| crystal | space group | case | functional | remark | net spin on the atom (in its Voronoi cell) [electrons] |
|---|---|---|---|---|---|
| monoclinic HfO2 | P21/c, no. 14 | indium-indium pair (In_Hf–In_Hf), charge -1, spin 1/2, about C1 symmetry, nucleus: Hf with 7 O at 2.01 to 2.26 Å, 3.65 Å from the atom with the most spin | PBEsol on HSE06 geometries | this charge is never the stable one | -0.002 |
| 3C-CSi | F-43m, no. 216 | vanadium replacing silicon, 3C polytype, charge -1, spin 1, about Td symmetry, nucleus: Si with 4 C at 1.85 to 1.90 Å, 3.09 Å from the atom with the most spin, mean of 12 alike | DD-PBE0 on HSE06 geometries | - | 0.010 |